Simulation summary

formula, symmetry, system, method, result
HfTi2Fe2Rh3Sn3, Imm2, -, r²SCAN, mass density 9.54 g/cc; formation energy ΔEcp relative to the most competing phases 28 meV atom⁻¹; energy of cohesion 5.22 eV/atom; density of states at the Fermi level 0.55 per eV per atom
Fe5Sn, Cmmm, -, r²SCAN, maximum local moment m_max 2.90 Bohr magnetons; μ0M 1.93 T; absolute DOS spin polarization at EF 52 %; ferromagnetic stabilization energy relative to the lowest competing magnetic order 105 meV per magnetic atom
AgInS2, P3m1, -, r²SCAN, E_f -0.5 eV/atom
CuSnO3, Cc, -, r2SCAN+U, E_f -1.4 eV/atom
LiAl3Si2N6, Pmc21, -, HSE06, theoretical energy band gap 5.0 eV
HfMnSiH, P4/nmm, -, r²SCAN, V/N 12 Å³ per atom
Ac2Mo2O7, I41/a, -, r2SCAN+U, E_f -2.9 eV/atom
RbFe5Ti5F36, P2/m, transition: Néel, HSE06 fit to orders, paramagnetic Curie temperature θp by energy-mapping analysis with HSE06 -220 K